Calculated properties

Rb<sub>4</sub>CdP<sub>2</sub> (R-3m) was studied in r2SCAN+rVV10, where its net magnetic moment μ equals 0.00 μB/atom.
Within HSE06 hybrid DFT, Li<sub>4</sub>NpO<sub>5</sub> (I4/m) is found to have a net magnetic moment μ of 0.00 μB/atom.
CuHg<sub>2</sub>InSe<sub>4</sub> (Pmn2<sub>1</sub>) was studied in r2SCAN meta-GGA, where its net magnetic moment μ equals 0.00 μB/atom.
Hf<sub>2</sub>Ti<sub>3</sub>N<sub>4</sub> (P-3m1) was studied in revTPSS, where its net magnetic moment μ equals 0.00 μB/atom.
Within r2SCAN meta-GGA, monoclinic SiAs (C2/m) is found to have a net magnetic moment μ of 0.00 μB/atom.
Ba<sub>2</sub>BeP<sub>2</sub> (Ibam) was studied in HSE06 hybrid DFT, where its net magnetic moment μ equals 0.00 μB/atom.
Within r2SCAN meta-GGA, Bi<sub>7</sub>ScV<sub>24</sub>O<sub>72</sub> (C2) is found to have a net magnetic moment μ of 0.00 μB/atom.
Within r2SCAN meta-GGA, Zn15FeHf16O48 (P1) (remark: the magnetic order is undecided) is found to have a net magnetic moment μ of 0.05 μB/atom.
Au(TeO3)Br (P-1) was studied in r2SCAN+rVV10, where its net magnetic moment μ equals 0.00 μB/atom.
Cd<sub>2</sub>Sn<sub>2</sub>Sb<sub>3</sub>P (C2) was studied in HSE06 hybrid DFT, where its net magnetic moment μ equals 0.00 μB/atom.
Within r2SCAN meta-GGA, RbLaSiS<sub>4</sub> (Pnma) is found to have a net magnetic moment μ of 0.00 μB/atom.
Li<sub>2</sub>InAlS<sub>4</sub> (I-4) was studied in r2SCAN+rVV10, where its net magnetic moment μ equals 0.00 μB/atom.
h-BN-type ZnO (P6<sub>3</sub>/mmc) was studied in r2SCAN+rVV10, where its net magnetic moment μ equals 0.00 μB/atom. Measurements on ZnO (P63mc) find a saturation moment per atom of 0.0045 μB (298 K, defect-induced, 480 nm sputtered oxygen-tuned film; thicker films diamagnetic, SQUID magnetometry).
Within r2SCAN+rVV10, Mg5Se4S (R-3m) is found to have a net magnetic moment μ of 0.00 μB/atom.
Within r2SCAN0, Ca<sub>24</sub>Mg<sub>7</sub>CdO<sub>32</sub> (Fmmm) is found to have a net magnetic moment μ of 0.00 μB/atom.
Al4Ge2O8(OH)F3 (Pc) was studied in r2SCAN meta-GGA, where its net magnetic moment μ equals 0.00 μB/atom.
Ti<sub>11</sub>ReB<sub>24</sub> (R-3m) was studied in r2SCAN meta-GGA, where its net magnetic moment μ equals 0.00 μB/atom.
LiCa<sub>4</sub>B<sub>3</sub>N<sub>6</sub> (Im-3m) was studied in r2SCAN meta-GGA, where its net magnetic moment μ equals 0.00 μB/atom.
Ca<sub>6</sub>RuO<sub>8</sub> (Fm-3m) was studied in r2SCAN meta-GGA, where its net magnetic moment μ equals 0.00 μB/atom.
Within r2SCAN meta-GGA, Cu<sub>4</sub>Hg<sub>8</sub>Ga<sub>3</sub>NbS<sub>16</sub> (I-4) is found to have a net magnetic moment μ of 0.00 μB/atom.
Within r2SCAN+rVV10, In2TeO6 (P321) is found to have a net magnetic moment μ of 0.00 μB/atom.
Within r2SCAN+rVV10, α-Si<sub>3</sub>N<sub>4</sub> (P31c) is found to have a net magnetic moment μ of 0.00 μB/atom.
Ba<sub>16</sub>Mn<sub>7</sub>SnO<sub>32</sub> (C2/m) was studied in r2SCAN+U (remark: the magnetic order is undecided), where its net magnetic moment μ equals 0.05 μB/atom.
Within r2SCAN meta-GGA, Nb<sub>3</sub>Pd (Pm-3n) is found to have a net magnetic moment μ of 0.00 μB/atom.
Bi3AlTa12O36 (Cm) was studied in HSEsol, where its net magnetic moment μ equals 0.00 μB/atom.
MgRu<sub>2</sub>P (Cmcm) was studied in r2SCAN meta-GGA, where its net magnetic moment μ equals 0.00 μB/atom.
Within r2SCAN meta-GGA, WRu2 (Immm) is found to have a net magnetic moment μ of 0.00 μB/atom.
Within r2SCAN meta-GGA, Ba<sub>3</sub>SrSn<sub>4</sub>O<sub>12</sub> (Pmmm) is found to have a net magnetic moment μ of 0.00 μB/atom.
Within r2SCAN meta-GGA, Zr<sub>2</sub>Si (P-62m) is found to have a net magnetic moment μ of 0.00 μB/atom.
VXe<sub>15</sub>N<sub>16</sub>H<sub>16</sub>O<sub>48</sub>F<sub>32</sub> (Cm) was studied in r2SCAN meta-GGA (remark: the magnetic order is undecided), where its net magnetic moment μ equals 0.02 μB/atom.
Within r2SCAN+rVV10, Mg<sub>3</sub>Hg<sub>2</sub>Se<sub>5</sub> (Cmc2<sub>1</sub>) is found to have a net magnetic moment μ of 0.00 μB/atom.
Within r2SCANh, SrAg8Cd3Zn12Ga8S32 (P1) is found to have a net magnetic moment μ of 0.00 μB/atom.